Mg₂Pd₅Bi (space group I4/mmm) by DFT-r2SCAN -> R(450 nm) 57 %, R(550 nm) 61 %, R(633 nm) 63 %, R(650 nm) 63 %
Sr2RuGa6 (space group P-3m1) by DFT-r2SCAN -> R(450 nm) 58 %, R(550 nm) 62 %, R(633 nm) 66 %, R(650 nm) 66 %
Cu₆TiGeS₈ (space group F4̄3m) by DFT-r2SCAN -> R(450 nm) 36 %, R(550 nm) 28 %, R(633 nm) 29 %, R(650 nm) 30 %
Ta2NiSi (space group Amm2) by DFT-r2SCAN -> R(450 nm) 45 %, R(550 nm) 47 %, R(633 nm) 51 %, R(650 nm) 51 %
LaNiRh (space group Imma) by DFT-r2SCAN -> R(450 nm) 52 %, R(550 nm) 52 %, R(633 nm) 58 %, R(650 nm) 59 %
Ni₂GeSi (space group Pmn2₁) by DFT-r2SCAN -> R(450 nm) 48 %, R(550 nm) 54 %, R(633 nm) 53 %, R(650 nm) 53 %
Y₂PdCu₃ (space group Pmm2) by DFT-r2SCAN -> R(450 nm) 48 %, R(550 nm) 47 %, R(633 nm) 70 %, R(650 nm) 72 %
EuIr₂Ge₂ (space group I4/mmm) by DFT-r2SCAN -> R(450 nm) 38 %, R(550 nm) 43 %, R(633 nm) 47 %, R(650 nm) 48 %
MgNiRh₄Ga₂ (space group P4/mmm) by DFT-r2SCAN -> R(450 nm) 54 %, R(550 nm) 57 %, R(633 nm) 58 %, R(650 nm) 59 %
C16 Zr₂Ni by DFT-r2SCAN -> R(450 nm) 52 %, R(550 nm) 62 %, R(633 nm) 65 %, R(650 nm) 66 %
La₂Y₂S₃ (space group C2/m) by r2SCAN+rVV10 -> R(450 nm) 32 %, R(550 nm) 49 %, R(633 nm) 60 %, R(650 nm) 61 %
Nb₁₂Rh₃Ir (space group Pmmm) by DFT-r2SCAN -> R(450 nm) 65 %, R(550 nm) 67 %, R(633 nm) 65 %, R(650 nm) 66 %
Sc3Ni2Al4 (space group P-6) by DFT-r2SCAN -> R(450 nm) 51 %, R(550 nm) 57 %, R(633 nm) 58 %, R(650 nm) 58 %
Mg5Cu (space group P4/mmm) by DFT-r2SCAN -> R(450 nm) 89 %, R(550 nm) 89 %, R(633 nm) 88 %, R(650 nm) 88 %
Y₄RhAu₃ (space group P4/mmm) by DFT-r2SCAN -> R(450 nm) 31 %, R(550 nm) 37 %, R(633 nm) 53 %, R(650 nm) 56 %
YPd₅In₂ (space group I4/mmm) by DFT-r2SCAN -> R(450 nm) 54 %, R(550 nm) 46 %, R(633 nm) 53 %, R(650 nm) 52 %